DFT results

Q: What does DFT (r2SCAN) give for TaVCo2Ni2Si6 (No. 6) (superlattice with a 1 + 1 repeat)?
A: The mean distance from Ta to its 10 nearest neighbours is 2.605 Å and the mean distance from V to its 10 nearest neighbours is 2.567 Å.